[GGA-PBE] Ge2STe [Pm], +1.6% biaxial strain in the (001) plane, other dimensions held: mean nearest-neighbor separation = 2.568 angstrom, shortest Ge–X distance (X in the first shell) = 2.432 angstrom, distance from germanium to the furthest atom in its first coordination sphere = 2.558 angstrom
[GGA-PBEsol] LaFeTi2O6 [I-42m], on the lattice of LaFeSc2O6: mean nearest-neighbor separation = 2.086 angstrom, average of the 6 shortest interatomic distances from the Ti site = 2.009 angstrom